Q: What does ωB97M-V/SMD//B3LYP-D4 give for the intermediate in the aqueous oxidation of the Si-Si bond of SiH(SiH3)(OH)-SiH3 (a cluster model of silicon) by H2O2 with NH3 (3 further explicit waters, etchant at 1 mol/L, its parts already together, multistep oxidation; at this point: adduct)?
A: The Wiberg index of the scissile Si–Si bond to the leaving group is 0.91, the partial charge on the central Si from IAO population analysis is 0.71 e and the partial charge on the leaving silicon from intrinsic atomic orbital analysis is 0.32 e.

Q: What does ωB97M-V/SMD//B3LYP-D4 give for the intermediate in the aqueous cleavage of the Si-Si bond of Si(SiH3)(OH)2-SiH3 (a cluster model of silicon) by HF (4 further explicit waters, etchant at 1 mol/L, associative path; at this point: adduct)?
A: The Wiberg index of the scissile Si–Si bond to the leaving group is 0.91, the partial charge on the central Si from IAO population analysis is 1.13 e, the partial charge on the leaving silicon from intrinsic atomic orbital analysis is 0.31 e and the Wiberg bond order of the new Si–F bond is 0.42.

Task: estimate the ωB97M-V/SMD//B3LYP-D4 result for the second transition structure in the aqueous cleavage of the silicon-silicon bond of SiH2(SiH3)-SiH3 (a cluster model of silicon) by HF2⁻ (2 further explicit waters, etchant at 1 mol/L, associative path; at this point: Si-Si breaks).
Answer: Wiberg index of the scissile Si–Si bond to the leaving group 0.65, partial charge on the central Si from IAO population analysis 0.60 e and partial charge on the leaving silicon from intrinsic atomic orbital analysis 0.04 e

Task: estimate the ωB97M-V/SMD//B3LYP-D4 result for the second transition state in the aqueous cleavage of the Si-Si bond of Si(OH)3-Si(OH)3 (a cluster model of silicon) by OH⁻ (3 further explicit waters, etchant at 1 mol/L, associative path; at this point: Si-Si breaks).
Answer: Wiberg index of the scissile Si–Si bond to the leaving group 0.37, partial charge on the central Si from IAO population analysis 1.74 e and partial charge on the leaving silicon from intrinsic atomic orbital analysis 1.03 e

Q: What does ωB97M-V/SMD//B3LYP-D4 give for the second transition state in the aqueous cleavage of the Si-Si bond of SiH(NH2)2-SiH3 (a cluster model of silicon-rich nitride) by F⁻ (3 further explicit waters, etchant at 1 mol/L, associative path; at this point: Si-Si breaks)?
A: The Wiberg index of the scissile Si–Si bond to the leaving group is 0.24, the partial charge on the central Si from IAO population analysis is 1.56 e and the partial charge on the leaving silicon from intrinsic atomic orbital analysis is -0.25 e.

Q: What does ωB97M-V/SMD//B3LYP-D4 give for the second intermediate in the aqueous cleavage of the Si-Si bond of SiF3-SiH2CH3 (a cluster model of carbon-doped silicon) by water (3 further explicit waters, in pure water, associative path; at this point: adduct)?
A: The Wiberg index of the scissile Si–Si bond to the leaving group is 0.86, the partial charge on the central Si from IAO population analysis is 1.62 e and the partial charge on the leaving silicon from intrinsic atomic orbital analysis is 0.51 e.

Q: What does ωB97M-V/SMD//B3LYP-D4 give for the second transition state in the aqueous cleavage of the Si-Si bond of SiH(SiH3)(OH)-SiH3 (a cluster model of silicon) by F⁻ with NH4⁺ (3 further explicit waters, etchant at 1 mol/L, its parts already together, associative path; at this point: Si-Si breaks)?
A: The Wiberg index of the scissile Si–Si bond to the leaving group is 0.33, the partial charge on the central Si from IAO population analysis is 1.16 e and the partial charge on the leaving silicon from intrinsic atomic orbital analysis is -0.17 e.

Task: estimate the ωB97M-V/SMD//B3LYP-D4 result for the first transition state in the aqueous oxidation of the Si-Si bond of Si(OH)3-Si(GeH3)3 (a cluster model of SiGe) by H2O2 (3 further explicit waters, etchant at 1 mol/L, multistep oxidation; at this point: Si-O forms and H transfer).
Answer: Wiberg index of the scissile Si–Si bond to the leaving group 0.83, partial charge on the central Si from IAO population analysis 1.55 e, partial charge on the leaving silicon from intrinsic atomic orbital analysis -0.14 e and Wiberg bond index of the forming Si–O bond 0.35

Task: estimate the ωB97M-V/SMD//B3LYP-D4 result for the second transition state in the aqueous oxidation of the Si-Si bond of Si(NH2)3-SiH3 (a cluster model of silicon-rich nitride) by H2O2 (3 further explicit waters, etchant at 1 mol/L, multistep oxidation; at this point: Si-O forms, Si-Si breaks and O-O breaks).
Answer: Wiberg index of the scissile Si–Si bond to the leaving group 0.62, partial charge on the central Si from IAO population analysis 1.50 e and partial charge on the leaving silicon from intrinsic atomic orbital analysis 0.35 e

Q: What does ωB97M-V/SMD//B3LYP-D4 give for the second transition state in the aqueous cleavage of the Si-Si bond of SiF3-Si(SiH3)2GeH3 (a cluster model of SiGe) by water (3 further explicit waters, in pure water, associative path; at this point: Si-Si breaks and 2 H transfers)?
A: The Wiberg index of the scissile Si–Si bond to the leaving group is 0.16, the partial charge on the central Si from IAO population analysis is 2.07 e and the partial charge on the leaving silicon from intrinsic atomic orbital analysis is -0.48 e.

Task: estimate the ωB97M-V/SMD//B3LYP-D4 result for the third intermediate in the aqueous cleavage of the Si-Si bond of SiH2(NH2)-SiH3 (a cluster model of silicon-rich nitride) by F⁻ (3 further explicit waters, etchant at 1 mol/L, associative path; at this point: adduct).
Answer: Wiberg index of the scissile Si–Si bond to the leaving group 0.80, partial charge on the central Si from IAO population analysis 1.03 e and partial charge on the leaving silicon from intrinsic atomic orbital analysis 0.17 e

Q: What does ωB97M-V/SMD//B3LYP-D4 give for the first transition state in the aqueous cleavage of the Si-Si bond of SiH2(OH)-SiH3 (a cluster model of silicon) by F⁻ with NH4⁺ (3 further explicit waters, etchant at 1 mol/L, its parts already together, associative path; at this point: Si-F forms)?
A: The Wiberg index of the scissile Si–Si bond to the leaving group is 0.96, the partial charge on the central Si from IAO population analysis is 0.88 e, the partial charge on the leaving silicon from intrinsic atomic orbital analysis is 0.35 e and the Wiberg bond index of the forming Si–F bond is 0.14.

Q: What does ωB97M-V/SMD//B3LYP-D4 give for the first transition state in the aqueous oxidation of the Si-Si bond of SiH2(OH)-SiH3 (a cluster model of silicon) by H2O2 with NH3 (3 further explicit waters, etchant at 1 mol/L, its parts already together, multistep oxidation; at this point: Si-O forms and H transfer)?
A: The Wiberg index of the scissile Si–Si bond to the leaving group is 0.96, the partial charge on the central Si from IAO population analysis is 0.86 e, the partial charge on the leaving silicon from intrinsic atomic orbital analysis is 0.34 e and the Wiberg bond index of the forming Si–O bond is 0.14.

Q: What does ωB97M-V/SMD//B3LYP-D4 give for the first transition state in the aqueous cleavage of the Si-Si bond of SiH-Si at a corner of a ten-atom cage cut from silicon and capped with H, as on a (111) face (a cluster model of silicon) by OH⁻ with N(CH3)4⁺ (3 further explicit waters, etchant at 1 mol/L, its parts already together, associative path; at this point: Si-O forms)?
A: The Wiberg index of the scissile Si–Si bond to the leaving group is 0.90, the partial charge on the central Si from IAO population analysis is 0.17 e, the partial charge on the leaving silicon from intrinsic atomic orbital analysis is 0.15 e and the Wiberg bond index of the forming Si–O bond is 0.11.

Task: estimate the ωB97M-V/SMD//B3LYP-D4 result for the second transition state in the aqueous cleavage of the Si-Si bond of SiF3-SiH2OH (a cluster model of silicon) by F⁻ (3 further explicit waters, etchant at 1 mol/L, associative path; at this point: Si-O forms, Si-Si breaks and H transfer).
Answer: Wiberg index of the scissile Si–Si bond to the leaving group 0.20, partial charge on the central Si from IAO population analysis 1.98 e, partial charge on the leaving silicon from intrinsic atomic orbital analysis 0.17 e and Wiberg bond index of the forming Si–O bond 0.61

Task: estimate the ωB97M-V/SMD//B3LYP-D4 result for the second intermediate in the aqueous cleavage of the Si-Si bond of Si(SiH3)F2-SiH3 (a cluster model of silicon) by HF2⁻ (6 further explicit waters, etchant at 1 mol/L, associative path; at this point: adduct).
Answer: Wiberg index of the scissile Si–Si bond to the leaving group 0.79, partial charge on the central Si from IAO population analysis 1.37 e and partial charge on the leaving silicon from intrinsic atomic orbital analysis 0.17 e